Calculated properties

Compound  Space group  System  Method  Remark  Result
cation-deficient wurtzite Al₀.₆₇Sc₀.₃₃N with 4.17% of cation sites vacant to compensate Si on 12.5% of cation sites  -  stress-free, one quasi-random Al24Sc16Si6N48 cell  r²SCAN  the same calculation in r2SCAN+rVV10 missed its lab check  ε∞ (E ⊥ c) 4.99; out-of-plane optical dielectric constant (parallel to c) 5.17
interstitial carbon at the asymmetric 35.4° Σ27 grain boundary (1 -4 1)/(-11 -4 5) in face-centred cubic copper  -  site ranked 59 of 65 from the most stable by a learned potential, 1.23 solute atoms per nm²  r²SCAN  -  minimum C–Cu separation 1.90 Å; net Bader charge of the C solute atom -1.01 e; volume of the C solute's Voronoi cell 7.0 Å3
cubic diamond (carbon)  -  oxygen substitutional  HSE  -  highest stable charge state 2 e
amorphous InGaZnO₄ (a-InGaZnO₄)  -  O atom (bonded to 1 In and 2 Ga; 2.78 Å from the defect) at an O vacancy holding one H (charge +1; as H on metal; the missing O was bonded to 2 Ga and 1 Zn; nearest metals Ga at 1.8 Å, Zn at 1.8 Å, Ga at 2.9 Å, Zn at 3.8 Å and Ga at 3.9 Å)  LAK on r2SCAN geometries  such values missed their lab check; a learned potential made the glass  ¹⁷O quadrupolar coupling constant C_Q 6.05 MHz
zinc-blende GaAs  F-43m  interstitial Al, in the growth that favours it most, with chemical potentials relative to the elements of -0.34 eV for Al  r2SCAN with HSE06 band edges  a lower state may be missing; the guest may have taken a host atom's site; not checked against measurements  charge-state +1 formation energy (E_F at the VB maximum) 1.95 eV; formation energy ΔE_f with the Fermi level at the center of the bandgap 2.63 eV
SiO₂(101) (α-cristobalite, 4.9 single SiOH/nm²)  -  reaction BuSH → SBu* + H* (by S-H scission, opening one of the surface's Si-O bonds; BuSH = butanethiol), 1.63 nm² cell  rev-vdW-DF2//r2SCAN+rVV10  r2SCAN+rVV10 missed its lab check on barriers  barrier height measured from the adsorbed state 1.76 eV; ΔE‡ relative to the separated reactants 1.11 eV
B-ditantalum pentoxide  -  lead incorporated on the tantalum sublattice  DD-RSH-CAM  this method missed its lab check on levels  emission FWHM at 300 K for electron capture in charge state 0 0.78 eV
gaseous Cu(thd)⁺  -  doublet, cation of: (2,2,6,6-tetramethyl-3,5-heptanedionato)copper  ωB97X-D3(BJ)  -  q_Hirshfeld(Cu) 0.83 e; Hirshfeld charge on the 2,2,6,6-tetramethyl-3,5-heptanedionato ligand 0.17 e; spin population (Hirshfeld) of the copper atom 0.52; Hirshfeld spin population on the 2,2,6,6-tetramethyl-3,5-heptanedionato ligand 0.48
transition state of the gas-phase silylation SiH(N(CH3)2)3 + SiH4 → CH3N(CH3)SiH(SiH3)N(CH3)CH3 + HN(CH3)2  -  singlet path  ωB97X-D3(BJ)  -  Si···N separation in the bond undergoing cleavage 1.89 Å; bond order (Mayer) of the Si–N bond undergoing cleavage 0.69; H···Si separation in the bond undergoing cleavage 2.36 Å; bond order (Mayer) of the H–Si bond undergoing cleavage 0.28; incipient Si–Si bond length 3.02 Å; Mayer bond order of the forming Si-Si bond 0.45
the reaction CHCHCHCC* → CHCHCH* + C2* on Si-terminated hexagonal MoSi2(10-11)  -  -  optB88-vdW//rev-vdW-DF2  not checked against measurements  reaction energy at infinite separation of the adsorbed species 0.55 eV
amorphous indium-gallium oxide (3:1 In:Ga)  -  O atom (of a hydroxyl; neighbours In at 2.14 Å (which has 6 O), In at 2.31 Å (6 O); H at 0.968 Å; 0.97 Å from the defect) at interstitial H (charge -1; as a hydroxyl; nearest metals In at 2.6 Å, Ga at 2.8 Å, Ga at 2.8 Å, In at 2.9 Å and Ga at 3.0 Å)  HSE06 ΔSCF on r2SCAN geometries  a learned potential made the glass; it may ionize in a larger cell; metals trap two of the electrons, and in HSE06 such forms are almost never as stable as charge +1; without the cell's charged background, about 0.2 eV higher per unit of positive charge  O 1s binding energy relative to the average for oxygen in the defect-free film 1.05 eV
Si vacancy near the interface of SiO2 on the polar faces of 4H-SiC (model 4)  -  3.8 Å into the 4H-SiC from interface 2, the C face, (000-1), of 4H-SiC against SiO2, at a site bonded to 4 C  TASK  one site in one model; the defect moves or rebonds away from this site; the same calculation in HSE06 missed its lab check  +2/+1 CTL referenced to the 4H-SiC VBM 0.98 eV; +1/0 CTL referenced to the 4H-SiC VBM 1.90 eV; 0/-1 CTL referenced to the 4H-SiC VBM 0.92 eV
clean Ru(0001)  -  reaction Ru(dmbd)(CO)3 → Ru(dmbd)(CO)2* + CO* (Ru(dmbd)(CO)3 = tricarbonyl(2,3-dimethylbutadiene)ruthenium) at a full inhibitor layer of butanethiol (bound by BuSH → C4H9S* + ½ H2; 5.7 per nm²), 1.57 nm² cell  optB88-vdW//r2SCAN+rVV10  not checked against measurements; other bonds change too; the inhibitors move aside, over an unknown barrier; the top may be a constrained point on the way into the layer  ΔE‡ relative to the separated reactants 3.42 eV
2-atom Ru cluster on the bare α-MoO₃(010) surface  -  lowest heaped or upright form  r2SCAN+rVV10  may include a change of the surface itself; an atom lies within the surface  shortest Ru-Ru distance in the cluster 2.59 Å; min. distance to a surface oxygen atom 1.95 Å; net Bader charge of the cluster 1.91 e; sum of the Hirshfeld spin moments of the cluster atoms 0.0 μ_B; cluster–substrate binding energy excluding the relaxation of the detached cluster (positive = bound) 6.31 eV
fourth transition state in the aqueous cleavage of the Si-O bond of Si(OH)3-OSn(OH)3 (a cluster model of a silicate of Sn) by H3PO4  -  3 further explicit waters, etchant at 1 mol/L, associative path; at this point: H transfer  B3LYP-D4/C-PCM  -  r(Si–O_leaving) 1.728 Å; absolute value of the imaginary frequency 555 cm^-1
SiHCl3 adsorbed on Ir(111), with a quarter layer of O in fcc hollows (2×2)  -  coverage 0.98 per nm², intact  r2SCAN+rVV10  partly dissociated, with a bond stretched by over 18%; at best metastable, as a reacted form is lower in r2SCAN+rVV10  minimum Si-Ir distance between adsorbate Si and surface Ir 2.46 Å; minimum Cl-Ir distance between adsorbate Cl and surface Ir 2.40 Å; minimum Si-O distance between adsorbate Si and surface O 1.83 Å; largest change in silicon-chlorine bond length on adsorption 0.370 Å; largest change in silicon-hydrogen bond length on adsorption 0.000 Å
gaseous SF2  -  name: sulfur difluoride  ωB97M-V without VV10//ωB97X-D3(BJ)  -  dipole moment μ 1.09 D
wurtzite aluminium nitride  No. 186  carbon interstitial defect, in its lowest form at each charge  HSE  not checked against measurements  ε(+2/+1) − E_VBM at ΔV/V = -1.5% (hydrostatic) 2.122 eV; ε(+2/+1) − E_VBM at ΔV/V = +1.5% (hydrostatic) 2.100 eV; defect level E(+2/+1) − E_v, (001) biaxial strain of -2% 2.385 eV; defect level E(+2/+1) − E_v, (001) biaxial strain of +2% 1.792 eV; (+2/+1) charge transition level above the VBM at -1% strain under uniaxial stress along [100], most favorable defect orientation 2.140 eV; (+2/+1) charge transition level above the VBM at +1% strain under uniaxial stress along [100], most favorable defect orientation 2.036 eV
Te + La system (two neutral atoms in free space)  -  lowest electronic state found, head-on collision, by centre-of-mass energy  scalar-relativistic r2SCAN  not checked against measurements; r2SCAN's free La atom has a configuration that isn't the lowest in CCSD(T)  apsis of the collision at 1 eV 2.124 Å; apsis of the collision at 3 eV 2.056 Å; apsis of the collision at 10 eV 1.895 Å; apsis of the collision at 30 eV 1.650 Å; apsis of the collision at 100 eV 1.320 Å
orthorhombic hafnium(IV) oxide (HfO₂)  No. 29  complex of magnesium incorporated on the hafnium sublattice and carbon incorporated on the oxygen sublattice, in its lowest form at each charge  r²SCAN  not checked against measurements  relaxation volume for q = +2, E_F at the VBM 4.0 Å3; relaxation volume in charge state +2 with the Fermi level at the conduction band minimum 7.6 Å3; rate of change of the formation energy with equibiaxial tensile strain in (001), charge +2, Fermi level at the top of the valence band -64 meV/%; formation energy strain slope, uniaxial tension ∥ [100], q = +2, E_F − E_VBM = 0 -24 meV/%
aqueous equilibrium [Cu(C2O4)(H2O)]⁻ + C2O4²⁻ ⇌ [Cu(C2O4)2]³⁻ + H2O  -  ligand, in any protonation state: oxalate  ωB97M-V/C-PCM//B3LYP-D4 with no outer waters  the same calculation in ωB97M-V/SMD missed its lab check  log10 of the complex formation constant at 25 °C 4.5
dissociative electron capture by gaseous ZnFBr to give ZnF⁻ and atomic bromine  -  -  CCSD(T)//ωB97X-D3(BJ)  not checked against measurements  thermodynamic threshold energy at 0 K 1.97 eV
CH₃C(CH₃)O on Rh(111)  -  -  rev-vdW-DF2  this method missed its lab check on binding energies  ΔG of adsorption at 200 °C and a pressure of 10 Pa, harmonic adsorbate model 0.48 eV; ΔG of adsorption at 300 °C and a pressure of 10 Pa, harmonic adsorbate model 0.76 eV; ΔG of adsorption at 400 °C and a pressure of 10 Pa, harmonic adsorbate model 1.05 eV
the gas-phase ligand exchange SiH3N(CH3)2 + SiH3N(CH3)2 → SiH2(N(CH3)2)2 + SiH4  -  -  transition-state theory with Eckart tunneling on PW6B95-D3(BJ)//ωB97X-D3(BJ)  not checked against measurements  log10 of the high-pressure-limit rate constant (cm³ molecule⁻¹ s⁻¹) at 100 °C -26.1; log10 of the high-pressure-limit rate constant (cm³ molecule⁻¹ s⁻¹) at 200 °C -24.0; log10 of the high-pressure-limit rate constant (cm³ molecule⁻¹ s⁻¹) at 300 °C -22.7; log10 of the high-pressure-limit rate constant (cm³ molecule⁻¹ s⁻¹) at 400 °C -21.7